Compound; Case; Method; Result
N–I pair (neutral atoms, isolated); different orbitals for different spins, lowest state found; scalar-relativistic r2SCAN; "⟨S**2⟩ at r = 0.2 Å 0.00; ⟨S**2⟩ at r = 0.25 Å 0.00; ⟨S**2⟩ at r = 0.3 Å 0.00; ⟨S**2⟩ at r = 0.35 Å 0.00; ⟨S**2⟩ at r = 0.4 Å 2.01; ⟨S**2⟩ at r = 0.45 Å 2.01"
Mg–Tl pair (neutral atoms, isolated); different orbitals for different spins, lowest state found; scalar-relativistic r2SCAN; "⟨S**2⟩ at r = 1.2 Å 3.75; ⟨S**2⟩ at r = 1.3 Å 3.75; ⟨S**2⟩ at r = 1.4 Å 3.75; ⟨S**2⟩ at r = 1.5 Å 3.76; ⟨S**2⟩ at r = 1.6 Å 3.76; ⟨S**2⟩ at r = 1.8 Å 3.76"
an isolated pair of neutral Rh atoms; lowest electronic state found, spin-unrestricted; scalar-relativistic r2SCAN; "⟨S**2⟩ at r = 0.8 Å 2.03; ⟨S**2⟩ at r = 0.9 Å 2.03; ⟨S**2⟩ at r = 1 Å 2.02; ⟨S**2⟩ at r = 1.1 Å 2.01; ⟨S**2⟩ at r = 1.2 Å 2.01; ⟨S**2⟩ at r = 1.3 Å 2.01"
Br–Lu pair (neutral atoms, isolated); different orbitals for different spins, lowest state found; scalar-relativistic r2SCAN; "⟨S**2⟩ at r = 0.35 Å 0.00; ⟨S**2⟩ at r = 0.4 Å 0.00; ⟨S**2⟩ at r = 0.45 Å 0.00; ⟨S**2⟩ at r = 0.5 Å 0.00; ⟨S**2⟩ at r = 0.6 Å 0.00; ⟨S**2⟩ at r = 0.7 Å 0.00"